compound & system & functional & remark & electric quadrupole interaction constant C_Q(⁶⁷Zn) [MHz] & electric-field-gradient (EFG) asymmetry η \\
\hline
amorphous InGaZnO4 quenched at 3 K/ps & Zn atom (bonded to 4 O at 1.92 to 2.09 Å), quenched, defect-free, sample ID 4 & r²SCAN & such values missed their lab check; a learned potential made the glass & -25.1 & 0.58 \\
amorphous oxide of In and Zn in the atomic ratio 1:3 & Zn atom (neighbours O at 2.04, 2.04, 2.07 and 2.08 Å; H at 1.68 Å; nearest metal Zn at 2.72 Å; 1.68 Å from the defect) at interstitial H (charge -1; as H on metal; nearest metals Zn at 1.7 Å, Zn at 1.7 Å, Zn at 2.6 Å, In at 3.0 Å and Zn at 3.1 Å) & r²SCAN & such values missed their lab check; a learned potential made the glass; usually not the lowest form at this charge; includes a lasting rearrangement of the glass & 17.6 & 0.52 \\